Relaxed structures from a DFT study of interstitial K in YAl3N4 (Cm)

They can include metastable forms and reference structures, such as a clean host or a free molecule. Learned potentials proposed many of the starting structures, and made any amorphous part.

A periodic cell (Al27KN36Y9, net moment 1 μB), relaxed in HSE06:
73
Lattice="0 -9.8123 0 9.1326 0 5.0285 -8.6343 -4.9061 5.0669" pbc="T T T"
N 0.196 -8.174 1.189
N 0.235 -4.934 1.195
N 0.196 -1.692 1.19
N 2.734 -9.838 1.712
N 2.797 -6.571 1.675
N 2.798 -3.294 1.675
Al 1.778 -8.188 2.147
Al 1.811 -4.933 2.131
Al 1.778 -1.678 2.147
Al -1.261 -8.2 2.292
Al -1.239 -4.936 2.26
Al -1.261 -1.67 2.292
Al 4.502 -6.604 2.574
Al 4.503 -3.264 2.574
Al 4.384 -9.841 2.674
N -1.28 -9.841 3.216
N -1.262 -6.555 3.215
N -1.262 -3.316 3.215
N 4.761 -4.934 3.457
N 4.567 -8.195 3.642
N 4.567 -1.674 3.642
N -4.582 -9.842 4.035
N 1.181 -8.2 3.978
N -4.491 -6.56 4.04
N 1.276 -4.933 4.017
N -4.491 -3.311 4.042
N 1.181 -1.668 3.977
Al 6.407 -4.933 4.337
Al 0.248 -9.841 4.39
Al 6.278 -8.201 4.441
Al 0.263 -6.576 4.362
Al 0.263 -3.291 4.362
Al 6.279 -1.666 4.441
Al -5.204 -11.471 4.917
Al -5.204 -8.212 4.918
Y -2.577 -9.842 5.028
Y -2.549 -6.563 5.024
Al -5.14 -4.935 5.012
Y 3.36 -4.939 5.021
Y -2.549 -3.309 5.024
Y 3.04 -11.496 5.254
Y 3.04 -8.191 5.255
N -0.472 -9.841 6.156
N -0.524 -6.546 6.188
N -0.523 -3.32 6.188
N -2.939 -11.498 6.295
N -2.938 -8.188 6.296
N -3.103 -4.937 6.322
N 6.191 -4.935 6.337
N 6.153 -8.21 6.414
N 6.153 -1.66 6.414
N 3.566 -9.844 6.477
N 3.604 -6.506 6.46
N 3.604 -3.37 6.459
K 1.259 -4.934 6.712
Al -1.114 -11.467 6.982
Al -1.111 -8.214 6.983
Al 5.398 -6.559 7.02
Al 5.399 -3.312 7.019
Al 5.323 -9.842 7.081
Al -1.368 -4.934 7.051
Al 2.783 -9.843 8.122
Al 3.026 -6.55 8.173
Al 3.027 -3.326 8.173
N 2.427 -11.549 8.768
N 2.429 -8.14 8.771
N -1.473 -11.526 8.864
N -1.473 -8.152 8.864
N -1.5 -4.933 8.916
N 2.441 -4.938 8.875
Y 0.567 -11.44 9.839
Y 0.568 -8.238 9.84
Y 0.551 -4.933 9.992

A periodic cell (Al27KN36Y9, charge -1), relaxed in HSE06 with forces of up to 0.19 eV/Å left:
73
Lattice="0 -9.8123 0 9.1326 0 5.0285 -8.6343 -4.9061 5.0669" pbc="T T T"
Y 0.021 -9.788 0.013
Y 0.093 -6.653 0.248
N 0.117 -1.737 1.125
N 0.152 -4.884 1.384
N 0.254 -8.334 1.732
Al 1.853 -1.665 1.905
Al 1.96 -4.691 2.026
Al -1.686 -8.217 2.151
Al 2.185 -8.194 2.189
Al -1.583 -4.808 2.187
Al -1.462 -1.769 2.201
N -1.958 -6.524 2.754
N -1.591 -9.901 2.912
N 4.77 -8.17 3.208
Al 0.23 -9.558 3.346
N -1.31 -3.31 3.337
N 4.715 -4.919 3.403
N 4.591 -1.592 3.474
N 1.031 -11.231 3.633
N 1.7 -4.209 3.784
K 0.359 -6.265 3.883
N -4.581 -13.042 3.974
N -4.471 -9.81 4.018
N -4.529 -6.475 4.028
N 7.304 -6.535 4.044
N 1.731 -8.493 4.059
N 7.078 -3.235 4.08
Al 0.375 -3.069 4.201
Al 6.364 -8.197 4.277
Al -5.433 -11.406 4.53
Al -5.343 -8.136 4.506
Al -5.453 -4.881 4.474
Al 6.266 -4.901 4.457
Al 6.198 -1.619 4.503
Y 2.876 -11.334 4.922
Y -2.499 -6.627 4.939
Y -2.387 -9.739 4.991
Y -2.653 -13.071 5.09
Y 3.292 -4.822 5.103
Y 3.631 -8.179 5.172
Al 0.481 -8.441 5.539
N 5.84 -8.301 6.165
N -2.457 -5.001 6.319
N 5.821 -4.734 6.332
N -2.431 -11.365 6.374
N -2.665 -8.152 6.438
N -5.74 -8.098 6.407
N -5.754 -4.912 6.446
N 3.248 -3.104 6.367
N 5.934 -1.702 6.406
N -5.784 -11.388 6.538
N 3.352 -9.887 6.451
N 3.422 -6.498 6.455
N 0.116 -13.035 6.558
N 0.172 -6.742 6.771
N 0.165 -9.656 7.011
Al 5.109 -9.92 7.137
Al -0.782 -4.959 7.144
Al 4.934 -3.174 7.078
Al 5.23 -6.441 7.187
Al -0.776 -11.39 7.251
Al -3.975 -11.374 7.436
Al -1.098 -8.122 7.384
Al -3.988 -4.969 7.423
Al 1.867 -13.031 7.539
Al -4.119 -8.152 7.527
Al 1.998 -6.558 7.595
Al 2.015 -9.812 7.689
N 2.024 -4.867 8.527
N 2.21 -8.159 8.574
N 2.014 -11.449 8.671
N -1.393 -4.944 8.98
Y 0.518 -8.298 9.902

A periodic cell (Al27KN36Y9, charge -2, net moment 1 μB), relaxed in HSE06 with forces of up to 0.11 eV/Å left:
73
Lattice="0 -9.8123 0 9.1326 0 5.0285 -8.6343 -4.9061 5.0669" pbc="T T T"
Y 0.106 -9.836 0.253
N 0.102 -4.97 1.049
N 0.21 -8.004 1.444
N 0.239 -1.829 1.519
Al 2.014 -4.829 1.698
Al 2.126 -8.058 1.981
Al -1.633 -8.107 2.135
Al -1.592 -4.935 2.06
Al 2.17 -1.665 2.079
Al -1.69 -1.643 2.109
N -1.818 -9.785 2.821
N -1.568 -3.308 2.897
Al 0.423 -6.461 3.032
N -1.409 -6.511 3.104
Al 0.276 -3.139 3.108
N 4.702 -1.564 3.306
N 4.693 -8.152 3.366
N 4.502 -4.859 3.446
N 1.116 -4.781 3.356
N 1.734 -7.515 3.701
N 1.663 -2.086 3.85
N -4.498 -9.752 4
N -4.442 -6.463 4.009
N -4.418 -3.256 4.001
N 6.985 -6.473 4.096
N 6.939 -3.248 4.106
N 7.184 -9.732 4.247
K 0.401 -9.491 4.408
Al 6.22 -1.573 4.447
Al -5.301 -11.42 4.478
Al -5.334 -8.106 4.495
Al 6.203 -8.116 4.485
Al 6.065 -4.873 4.523
Al -5.339 -4.853 4.555
Y -2.537 -9.822 4.933
Y 2.739 -4.901 4.861
Y -2.465 -6.466 5.043
Y -2.328 -3.197 5.028
Y 3.287 -8.053 5.103
Y 3.395 -11.446 5.175
Al 0.565 -12.169 5.498
N -2.466 -8.181 6.332
N 5.701 -1.661 6.313
N -5.672 -11.37 6.354
N -2.599 -11.366 6.412
N 3.324 -9.722 6.424
N -5.627 -8.136 6.397
N 5.744 -8.024 6.359
N 3.186 -6.378 6.422
N 5.807 -4.923 6.406
N -2.4 -4.831 6.427
N 3.244 -3.4 6.385
N -5.723 -4.859 6.514
Al 4.896 -6.43 7.112
Al 4.989 -3.335 7.118
N 0.136 -13 7.225
Al 5.13 -9.736 7.16
N 0.05 -6.52 7.337
Al -1.025 -11.261 7.39
N 0.081 -9.707 7.443
Al -0.951 -8.121 7.413
Al -4.075 -11.392 7.5
Al -3.972 -8.16 7.481
Al -0.834 -4.868 7.491
Al -3.96 -4.838 7.462
Al 2.022 -13.089 7.734
Al 1.977 -9.78 7.667
Al 1.893 -6.482 7.716
N 2.263 -11.433 8.582
N 2.213 -8.117 8.628
N 2.125 -4.86 8.771
Y 0.485 -11.521 9.797
Y 0.438 -8.172 9.862

A periodic cell (Al27KN36Y9, net moment 1 μB), relaxed in HSE06 with forces of up to 0.12 eV/Å left:
73
Lattice="0 -9.8123 0 9.1326 0 5.0285 -8.6343 -4.9061 5.0669" pbc="T T T"
Y -0.077 -3.205 0.096
N 0.177 -4.91 1.341
N 0.496 -8.241 1.418
N 0.343 -1.539 1.385
K -1.93 -9.778 1.599
Al 2.226 -8.167 1.963
Al 2.121 -1.62 1.952
Al 1.893 -4.917 2.057
Al -1.225 -4.908 2.519
Al -0.22 -8.159 3.049
Al -0.292 -1.64 3.062
N 4.665 -8.178 3.203
N 4.61 -1.66 3.211
N 4.729 -4.886 3.354
N -0.99 -6.526 3.529
N -1.015 -3.292 3.539
N -4.719 -9.811 3.824
N -0.804 -9.795 3.781
N -4.629 -6.574 3.894
N -4.636 -3.232 3.901
N 7.153 -3.245 3.946
N 1.405 -4.902 3.993
N 1.312 -1.706 4.019
N 1.335 -8.095 4.078
Al 6.163 -1.667 4.326
Al -5.56 -8.177 4.442
Al 6.275 -8.176 4.354
Al -5.475 -4.908 4.391
Al 6.305 -4.882 4.419
Al -5.565 -11.438 4.462
Al 0.544 -6.417 4.704
Al 0.525 -3.398 4.692
Y -2.691 -9.805 4.888
Al 0.729 -9.794 4.944
Y -2.666 -6.571 4.937
Y 3.356 -8.119 5.004
Y 3.311 -4.901 5.023
Y -2.682 -3.253 4.957
Y 3.305 -1.702 5.007
Y 8.985 -6.646 5.11
N 2.836 -9.817 6.22
N 5.406 -8.212 6.168
N 5.414 -1.605 6.152
N -2.535 -11.4 6.256
N -2.555 -8.213 6.282
N -2.506 -4.922 6.252
N -5.77 -8.218 6.44
N 3.19 -6.497 6.36
N -5.637 -4.918 6.388
N 3.18 -3.311 6.376
N -5.695 -11.378 6.463
N 5.988 -4.902 6.506
N 0.083 -6.532 6.594
N 0.07 -3.285 6.593
N 0.037 -9.803 6.728
Al 4.566 -9.817 6.972
Al 4.933 -6.574 7.044
Al -0.903 -4.93 7.147
Al 4.928 -3.234 7.051
Al -0.917 -11.429 7.162
Al -0.922 -8.176 7.175
Al -3.967 -11.396 7.413
Al -4.037 -8.219 7.383
Al -3.964 -4.924 7.366
Al 1.802 -13.073 7.549
Al 1.819 -6.548 7.537
Al 1.708 -9.815 7.653
N 2.028 -4.909 8.483
N 1.902 -11.465 8.597
N 1.916 -8.155 8.574
N -1.533 -11.407 8.957
N -1.509 -4.997 8.96
Y 0.555 -4.845 9.998

A periodic cell (Al27KN36Y9, charge +1), relaxed in DD-RSH-CAM with forces of up to 0.34 eV/Å left:
73
Lattice="0 -9.8123 0 9.1326 0 5.0285 -8.6343 -4.9061 5.0669" pbc="T T T"
Y -0.088 -6.585 0.087
Y -0.086 -3.23 0.086
N 0.18 -4.907 1.35
N 0.364 -8.235 1.383
N 0.364 -1.579 1.382
K -1.953 -9.807 1.615
Al 2.135 -8.165 1.97
Al 2.135 -1.646 1.971
Al 1.897 -4.905 2.067
Al -1.231 -4.906 2.526
Al -0.28 -8.158 3.063
Al -0.279 -1.654 3.062
N 4.629 -8.172 3.209
N 4.63 -1.637 3.208
N 4.747 -4.905 3.357
N -1.006 -6.517 3.545
N -1.004 -3.296 3.545
N -4.711 -9.81 3.823
N -0.809 -9.813 3.778
N -4.622 -6.573 3.9
N 7.147 -6.569 3.945
N -4.62 -3.23 3.899
N 7.148 -3.236 3.945
N 7.196 -9.81 3.967
N 1.316 -8.098 4.012
N 1.41 -4.905 3.996
N 1.318 -1.712 4.012
Al 6.173 -8.17 4.333
Al 6.172 -1.637 4.334
Al -5.558 -11.441 4.444
Al -5.554 -8.178 4.444
Al -5.46 -4.902 4.375
Al 6.313 -4.903 4.429
Al 0.53 -6.407 4.694
Al 0.532 -3.404 4.694
Y -2.69 -9.804 4.906
Al 0.719 -9.811 4.932
Y 3.307 -8.117 5.007
Y -2.671 -6.549 4.967
Y -8.496 -4.907 5.026
Y 3.317 -4.901 5.026
Y -2.669 -3.267 4.968
Y 3.31 -1.7 5.006
N 5.405 -8.208 6.142
N 5.407 -1.596 6.143
N 2.829 -9.814 6.215
N -2.545 -11.409 6.28
N -2.544 -8.211 6.283
N -2.509 -4.906 6.298
N 3.193 -6.497 6.364
N -5.696 -4.905 6.389
N 3.192 -3.313 6.368
N -5.745 -11.396 6.458
N -5.745 -8.226 6.458
N 5.992 -4.903 6.496
N 0.083 -6.526 6.6
N 0.082 -3.28 6.598
N 0.034 -9.81 6.729
Al 4.555 -9.809 6.968
Al 4.933 -6.577 7.047
Al 4.933 -3.23 7.045
Al -0.922 -11.444 7.173
Al -0.92 -8.176 7.174
Al -0.891 -4.903 7.17
Al -4.007 -11.405 7.398
Al -4.007 -8.218 7.398
Al -4.008 -4.904 7.354
Al 1.824 -6.546 7.532
Al 1.822 -3.264 7.534
Al 1.709 -9.81 7.642
N 2.034 -4.905 8.486
N 1.912 -11.469 8.582
N 1.915 -8.151 8.582

A periodic cell (Al27KN36Y9, net moment 1 μB), relaxed in DD-RSH-CAM:
73
Lattice="0 -9.8123 0 9.1326 0 5.0285 -8.6343 -4.9061 5.0669" pbc="T T T"
N 0.199 -8.174 1.194
N 0.235 -4.935 1.197
N 0.2 -1.692 1.196
N 2.735 -9.838 1.712
N 2.792 -6.572 1.681
N 2.794 -3.293 1.681
Al 1.807 -4.933 2.136
Al 1.775 -8.19 2.155
Al 1.776 -1.676 2.156
Al -1.256 -8.201 2.296
Al -1.235 -4.936 2.264
Al -1.255 -1.671 2.296
Al 4.499 -6.602 2.571
Al 4.501 -3.267 2.571
Al 4.386 -9.841 2.667
N -1.282 -9.842 3.219
N -1.266 -6.556 3.216
N -1.266 -3.316 3.216
N 4.758 -4.934 3.462
N 4.571 -8.194 3.638
N 4.572 -1.675 3.638
N -4.585 -9.842 4.046
N 1.178 -8.2 3.983
N 1.274 -4.934 4.019
N 1.179 -1.668 3.982
N -4.512 -6.566 4.063
N -4.512 -3.304 4.064
Al 6.407 -4.933 4.328
Al 0.245 -9.841 4.397
Al 6.283 -8.201 4.428
Al 0.255 -6.576 4.364
Al 0.255 -3.292 4.364
Al 6.284 -1.666 4.429
Al -5.219 -11.468 4.923
Al -5.218 -8.216 4.924
Y -2.581 -9.842 5.034
Y -2.56 -6.56 5.025
Al -5.161 -4.935 5.007
Y 3.36 -4.939 5.028
Y -2.559 -3.312 5.025
Y 3.047 -11.491 5.253
Y 3.047 -8.196 5.254
N -0.488 -9.841 6.153
N -0.533 -6.542 6.181
N -0.531 -3.322 6.181
N -2.941 -11.498 6.298
N -2.938 -8.187 6.299
N -3.096 -4.937 6.328
N 6.199 -4.936 6.336
N 6.166 -8.206 6.408
N 6.167 -1.664 6.408
N 3.594 -9.844 6.474
N 3.61 -6.51 6.463
N 3.611 -3.366 6.462
K 1.255 -4.934 6.71
Al -1.12 -11.471 6.975
Al -1.117 -8.21 6.976
Al 5.402 -6.558 6.999
Al -1.368 -4.934 7.046
Al 5.404 -3.313 6.997
Al 5.349 -9.842 7.063
Al 2.832 -9.843 8.121
Al 3.028 -6.555 8.174
Al 3.029 -3.32 8.173
N 2.422 -11.537 8.762
N 2.424 -8.151 8.765
N -1.469 -11.524 8.859
N -1.467 -8.154 8.859
N -1.494 -4.933 8.912
N 2.436 -4.937 8.868
Y 0.567 -11.441 9.844
Y 0.569 -8.237 9.846
Y 0.552 -4.932 9.996

A periodic cell (Al27KN36Y9, charge -1), relaxed in DD-RSH-CAM with forces of up to 0.15 eV/Å left:
73
Lattice="0 -9.8123 0 9.1326 0 5.0285 -8.6343 -4.9061 5.0669" pbc="T T T"
Y 0.094 -6.61 0.252
N 0.13 -1.728 1.111
N 0.19 -4.824 1.424
N 0.268 -8.34 1.658
Al 1.997 -1.548 1.765
Al 2.084 -4.744 1.963
Al -1.7 -8.206 2.149
Al -1.635 -4.824 2.125
Al -1.575 -1.682 2.092
Al 2.191 -8.166 2.157
N -1.931 -6.512 2.759
N -1.552 -9.877 2.918
N -1.376 -3.254 3.145
Al 0.437 -3.057 3.237
Al 0.267 -9.566 3.253
N 4.775 -8.164 3.258
N 1.134 -11.196 3.448
N 4.697 -4.917 3.398
N 4.533 -1.601 3.464
N 1.76 -4.164 3.684
N -4.5 -13.037 3.993
N -4.439 -9.812 4.002
N 1.666 -8.457 4.03
N -4.495 -6.495 4.015
K 0.346 -6.165 4.009
N 7.113 -0.089 4.016
N 7.043 -3.236 4.118
N 7.233 -6.496 4.165
Al 6.328 -8.195 4.353
Al -5.373 -11.41 4.547
Al -5.315 -8.149 4.476
Al -5.372 -4.877 4.487
Al 6.219 -4.885 4.484
Al 6.115 -1.638 4.516
Y 2.785 -11.433 4.915
Y -2.362 -9.765 5.014
Y -2.492 -6.632 4.957
Y -2.523 -3.253 5.042
Y 3.26 -4.834 5.106
Y 3.568 -8.208 5.162
Al 0.455 -8.503 5.552
N 5.786 -8.288 6.233
N -2.438 -4.978 6.317
N 5.761 -4.746 6.34
N -2.394 -11.407 6.397
N 3.281 -9.929 6.413
N -2.651 -8.165 6.449
N -5.7 -8.083 6.354
N 3.388 -6.519 6.433
N -5.664 -4.851 6.427
N 3.188 -3.156 6.42
N 5.838 -1.68 6.402
N -5.723 -11.389 6.536
N 0.161 -6.735 6.903
Al 5.018 -9.912 7.124
N 0.153 -9.683 7.073
Al 4.894 -3.183 7.095
N 0.067 -13.104 7.2
Al 5.208 -6.469 7.177
Al -0.843 -4.949 7.289
Al -0.799 -11.436 7.401
Al -1.102 -8.12 7.424
Al -3.951 -4.942 7.446
Al -3.932 -11.392 7.459
Al -4.116 -8.151 7.52
Al 2.019 -6.57 7.631
Al 1.874 -13.066 7.685
Al 2.012 -9.841 7.711
N 2.237 -8.187 8.574
N 2.13 -4.925 8.614
N 2.083 -11.432 8.747
Y 0.524 -8.285 9.874
Y 0.489 -4.877 10.024

A periodic cell (Al27KN36Y9, charge -2, net moment 1 μB), relaxed in DD-RSH-CAM:
73
Lattice="0 -9.8123 0 9.1326 0 5.0285 -8.6343 -4.9061 5.0669" pbc="T T T"
Y 0.1 -9.835 0.254
N 0.1 -4.961 1.049
N 0.211 -8.001 1.447
N 0.24 -1.83 1.519
Al 2.021 -4.834 1.694
Al 2.137 -8.056 1.978
Al -1.639 -8.104 2.133
Al -1.592 -4.929 2.066
Al 2.174 -1.674 2.078
Al -1.692 -1.647 2.117
N -1.83 -9.783 2.811
N -1.558 -3.308 2.91
Al 0.423 -6.468 3.024
N -1.401 -6.512 3.099
Al 0.285 -3.149 3.09
N 1.12 -4.791 3.341
N 4.699 -1.563 3.31
N 4.691 -8.149 3.369
N 4.51 -4.857 3.451
N 1.733 -7.514 3.692
N 1.667 -2.114 3.846
N -4.496 -9.753 4
N -4.448 -6.459 4.005
N -4.42 -3.256 4
N 6.984 -6.476 4.097
N 6.932 -3.244 4.109
N 7.176 -9.732 4.245
K 0.406 -9.526 4.323
Al -5.305 -11.419 4.473
Al -5.332 -8.107 4.492
Al 6.199 -8.115 4.486
Al 6.071 -4.873 4.527
Al 6.211 -1.574 4.452
Al -5.346 -4.851 4.554
Y -2.535 -9.817 4.939
Y 2.741 -4.897 4.857
Y -2.472 -6.471 5.036
Y -2.333 -3.191 5.035
Y 3.28 -8.053 5.106
Y 3.391 -11.444 5.181
Al 0.566 -12.161 5.499
N -2.462 -8.177 6.336
N 5.705 -1.668 6.32
N -5.665 -11.374 6.351
N -2.601 -11.361 6.416
N 3.331 -9.72 6.431
N -5.624 -8.137 6.395
N 5.744 -8.018 6.359
N 3.18 -6.376 6.419
N 5.81 -4.922 6.411
N -2.402 -4.835 6.428
N 3.245 -3.4 6.387
N -5.72 -4.864 6.518
Al 4.889 -6.428 7.108
Al 4.982 -3.338 7.117
N 0.139 -13.001 7.216
Al 5.137 -9.735 7.162
Al -1.031 -11.258 7.396
Al -0.951 -8.122 7.423
N 0.05 -6.52 7.377
Al -4.07 -11.388 7.505
N 0.078 -9.708 7.458
Al -3.966 -8.159 7.485
Al -0.839 -4.866 7.496
Al -3.956 -4.837 7.47
Al 2.022 -13.084 7.733
Al 1.976 -9.776 7.664
Al 1.897 -6.477 7.722
N 2.259 -11.429 8.581
N 2.22 -8.115 8.63
N 2.122 -4.852 8.775
Y 0.483 -11.511 9.802
Y 0.437 -8.169 9.854

A periodic cell (Al27KN36Y9, net moment 1 μB), relaxed in DD-RSH-CAM with forces of up to 0.19 eV/Å left:
73
Lattice="0 -9.8123 0 9.1326 0 5.0285 -8.6343 -4.9061 5.0669" pbc="T T T"
Y -0.078 -3.204 0.102
N 0.181 -4.917 1.336
N 0.49 -8.244 1.42
N 0.346 -1.54 1.388
K -1.93 -9.778 1.6
Al 2.221 -8.17 1.945
Al 2.121 -1.624 1.945
Al 1.892 -4.918 2.058
Al -1.203 -4.908 2.527
Al -0.212 -8.157 3.057
Al -0.28 -1.641 3.068
N 4.662 -8.174 3.203
N 4.611 -1.656 3.208
N 4.728 -4.888 3.348
N -0.984 -6.523 3.54
N -1.007 -3.293 3.549
N -4.708 -9.81 3.822
N -0.805 -9.795 3.78
N -4.627 -6.577 3.893
N -4.632 -3.231 3.898
N 1.407 -4.906 3.999
N 7.152 -3.245 3.951
N 1.308 -1.706 4.033
N 1.325 -8.098 4.095
Al 6.261 -8.176 4.347
Al 6.159 -1.664 4.324
Al -5.561 -11.435 4.449
Al -5.558 -8.18 4.434
Al -5.47 -4.909 4.381
Al 6.302 -4.885 4.412
Al 0.543 -6.418 4.711
Al 0.527 -3.401 4.696
Y -2.687 -9.802 4.887
Al 0.716 -9.795 4.942
Y -2.668 -6.568 4.934
Y 3.345 -8.12 5.005
Y 3.315 -4.9 5.026
Y -2.681 -3.257 4.952
Y 3.301 -1.701 5.009
Y 8.99 -6.659 5.106
N 2.84 -9.815 6.227
N 5.408 -8.209 6.164
N 5.414 -1.602 6.152
N -2.535 -11.403 6.253
N -2.552 -8.21 6.279
N -2.507 -4.922 6.251
N -5.765 -8.219 6.439
N 3.188 -6.498 6.362
N -5.64 -4.921 6.384
N 3.178 -3.31 6.377
N -5.699 -11.383 6.457
N 5.979 -4.902 6.498
N 0.084 -6.53 6.603
N 0.069 -3.286 6.597
N 0.034 -9.802 6.729
Al 4.566 -9.814 6.969
Al 4.928 -6.573 7.043
Al 4.924 -3.233 7.048
Al -0.925 -11.431 7.163
Al -0.927 -8.173 7.181
Al -0.908 -4.929 7.15
Al -3.969 -11.397 7.404
Al -4.031 -8.216 7.381
Al -3.965 -4.92 7.362
Al 1.803 -13.069 7.549
Al 1.823 -6.546 7.541
Al 1.709 -9.811 7.649
N 2.029 -4.906 8.488
N 1.902 -11.458 8.598
N 1.914 -8.155 8.579
N -1.527 -11.412 8.962
N -1.506 -4.992 8.967
Y 0.551 -4.842 9.991

A periodic cell (Al27KN36Y9, charge -1), relaxed in r2SCAN with forces of up to 0.24 eV/Å left:
73
Lattice="0 -9.8123 0 9.1326 0 5.0285 -8.6343 -4.9061 5.0669" pbc="T T T"
Y 0.095 -6.604 0.263
N 0.131 -1.737 1.107
N 0.196 -4.822 1.45
N 0.276 -8.334 1.669
Al 1.994 -1.544 1.764
Al 2.084 -4.746 1.977
Al -1.69 -8.205 2.133
Al -1.634 -4.821 2.125
Al -1.575 -1.683 2.082
Al 2.191 -8.164 2.158
N -1.921 -6.514 2.749
N -1.563 -9.875 2.905
N -1.384 -3.248 3.138
N 4.773 -8.162 3.236
Al 0.425 -3.051 3.238
Al 0.256 -9.547 3.27
N 1.118 -11.184 3.447
N 4.686 -4.912 3.399
N 4.517 -1.598 3.469
N 1.753 -4.151 3.702
N -4.496 -13.035 3.999
N -4.436 -9.815 4.009
N 1.672 -8.437 4.03
N -4.482 -6.499 4.021
K 0.339 -6.145 4.038
N 7.116 -0.09 4.005
N 7.04 -3.236 4.118
N 7.237 -6.495 4.156
Al 6.327 -8.194 4.342
Al -5.304 -8.152 4.483
Al -5.361 -4.879 4.484
Al 6.214 -4.889 4.482
Al 6.109 -1.637 4.512
Al -5.369 -11.412 4.553
Y 2.766 -11.445 4.927
Y -2.463 -6.638 4.95
Y -2.352 -9.771 5.013
Y 3.254 -4.84 5.116
Y -2.514 -3.254 5.054
Y 3.57 -8.215 5.152
Al 0.464 -8.502 5.548
N 5.788 -8.29 6.224
N -2.439 -4.995 6.323
N 5.758 -4.752 6.342
N -2.397 -11.396 6.405
N 3.287 -9.932 6.419
N -5.703 -8.083 6.361
N 3.397 -6.533 6.448
N -5.665 -4.849 6.421
N 3.196 -3.16 6.431
N 5.832 -1.68 6.398
N -5.731 -11.384 6.536
N -2.658 -8.165 6.454
N 0.163 -6.729 6.894
N 0.068 -13.105 7.146
Al 5.024 -9.909 7.13
N 0.153 -9.689 7.067
Al 4.901 -3.186 7.103
Al 5.212 -6.478 7.18
Al -0.834 -4.96 7.273
Al -0.796 -11.434 7.387
Al -1.102 -8.12 7.417
Al -3.959 -4.948 7.441
Al -3.944 -11.384 7.453
Al -4.125 -8.145 7.528
Al 2.011 -6.572 7.632
Al 1.87 -13.067 7.681
Al 2.009 -9.842 7.71
N 2.242 -8.189 8.578
N 2.131 -4.924 8.609
N 2.082 -11.436 8.744
Y 0.524 -8.301 9.871
Y 0.492 -4.88 10.029
